Computed values

[EAM (force field)] FeNi6 in C2/m: bulk modulus = 169 GPa